Crystal	Space group	Method	Remark	Energy of mixing from Cr3Mo3Ge2 and V3Cr3Ge2 in the R32 structure [meV/atom]
V3Cr6Mo3Ge4	P1	MS0	doubtful: it includes the strain energy of another functional's geometry	-3.848